DFT results

1. Cu2O in Pn-3m, N on O's site next to a vacancy of O, charge 0, Cs but nearly C2v symmetry: r²SCAN average N–Cu bond length over 4 bonds to the defect N 1.805 Å, total spin magnetic moment 1 μ_B